First-principles data

Within optB86b-vdW, Ag2InSn (P21/m) (remark: doubtful: it includes the strain energy of another functional's geometry) is found to have a formation energy from the elements of 0.03 eV/atom.
Within GAM, intermetallic TiCo2Ni (I-4m2, tetragonal) (remark: doubtful) is found to have a formation energy from the elements of -0.14 eV/atom.
Within SG4, TaWNb2Si4P4 (I4mm) is found to have a formation energy from the elements of -0.71 eV/atom.
Bi2SeTe2 (R3m, rhombohedral) was studied in PET-OMat-S (machine-learned potential) (remark: doubtful: it includes the strain energy of another functional's geometry), where its formation energy from the elements equals -0.28 eV/atom. Experiment gives Bi2SeTe2 (R-3m) a formation enthalpy of -112 kJ/mol, or -0.232 eV/atom.
Within DFT (PBEsol), SnPb5Se3TeS2 (Cm, monoclinic) is found to have a formation energy from the elements of -0.48 eV/atom.
chromium titanium bromide (CrTiBr5) (Immm, orthorhombic) was studied in r2SCAN meta-GGA, where its formation energy from the elements equals -1.16 eV/atom.
Within r2SCAN meta-GGA, niobium germanide (Nb2Ge) (I4/mmm, tetragonal) is found to have a formation energy from the elements of -0.31 eV/atom.
indium aluminum carbide (InAl2C) (P63/mmc, hexagonal) was studied in HSE06 hybrid DFT (remark: doubtful: it includes the strain energy of another functional's geometry), where its formation energy from the elements equals -0.02 eV/atom.
Within r2SCAN meta-GGA, niobium tungsten sulfide (NbW2S6) (Cm, monoclinic) (remark: doubtful: it includes the strain energy of another functional's geometry) is found to have a formation energy from the elements of -1.02 eV/atom.
Within PET-OMAD-S (machine-learned potential), Zr3Cu4SiGe (P-6, hexagonal) is found to have a formation energy from the elements of -0.57 eV/atom.
intermetallic Sc4Ag2AuAl (R-3m, rhombohedral) was studied in SevenNet-0 (machine-learned potential), where its formation energy from the elements equals -0.51 eV/atom.
Within r2SCAN meta-GGA, intermetallic MoCrPt6 (P4/mmm, tetragonal) is found to have a formation energy from the elements of -0.31 eV/atom.
intermetallic CoRhAl (F-43m, cubic) was studied in DFT (PBEsol), where its formation energy from the elements equals -0.04 eV/atom.
intermetallic TaNb2W3Al2 (C2, monoclinic) was studied in r2SCAN meta-GGA, where its formation energy from the elements equals -0.15 eV/atom.
C10H10Br4N2Zn (P21/c) was studied in rVV10, where its formation energy from the elements equals -0.32 eV/atom.
PbGeAs2 (I-42d, tetragonal) was studied in MACE-MPA-0 (machine-learned potential) (remark: doubtful: it relaxed to a cell whose proportions differ from the given one's by over 8%), where its formation energy from the elements equals 0.10 eV/atom.
Within r2SCAN meta-GGA, PbHg5Se6 (C2/m) is found to have a formation energy from the elements of -0.21 eV/atom.
lithium zirconium carbide (LiZr3C2) (P63/mmc, hexagonal) was studied in SOGGA, where its formation energy from the elements equals -0.57 eV/atom.
NaKMg2BiSb (Aem2) was studied in r2SCAN meta-GGA, where its formation energy from the elements equals -0.62 eV/atom.
intermetallic Co2WAl2 (I4/mmm, tetragonal) was studied in DFT (PBEsol), where its formation energy from the elements equals 0.28 eV/atom.
Within AM05, intermetallic Ir2NiCuAl4 (Amm2, orthorhombic) (remark: doubtful: it includes the strain energy of another functional's geometry) is found to have a formation energy from the elements of -0.69 eV/atom.
RuNiPtIn (F-43m) was studied in MACE-MPA-0 (machine-learned potential), where its formation energy from the elements equals 0.08 eV/atom.
Within DFT (PBEsol), scandium germanide (Sc2Ge3) (Immm, orthorhombic) is found to have a formation energy from the elements of -0.71 eV/atom.
UGeO4 (I41/amd) was studied in MACE-MPA-0 (machine-learned potential), where its formation energy from the elements equals -2.59 eV/atom.
lanthanum cobalt copper germanide (La2CoCuGe2) (P-6m2, hexagonal) was studied in DFT (PBEsol), where its formation energy from the elements equals -0.60 eV/atom.
Within DFT-LDA, manganese gallium selenide (Mn2Ga2Se5) (P-3m1, trigonal) (remark: not the ground state) is found to have a formation energy from the elements of -0.35 eV/atom.
Within DFT (PBEsol), barium indium oxide (Ba2In2O5) (P21/c, monoclinic) is found to have a formation energy from the elements of -2.00 eV/atom.
Within DFT (PBEsol), PbGeSi3 (C2/m, monoclinic) is found to have a formation energy from the elements of 0.19 eV/atom.
Within WC, Ta3CrW2C3 (P3m1) (remark: doubtful: it includes the strain energy of another functional's geometry) is found to have a formation energy from the elements of -0.38 eV/atom.
Rb2NbVS4 (P-6m2) was studied in WC (remark: doubtful: it includes the strain energy of another functional's geometry), where its formation energy from the elements equals -1.12 eV/atom.
Ca2Pt2Zn (Immm) was studied in PET-OMat-S (machine-learned potential), where its formation energy from the elements equals -0.89 eV/atom.
Within DFT-LDA, intermetallic CaCo2Sn2 (I4/mmm, tetragonal) (remark: doubtful: it includes the strain energy of another functional's geometry) is found to have a formation energy from the elements of -0.25 eV/atom.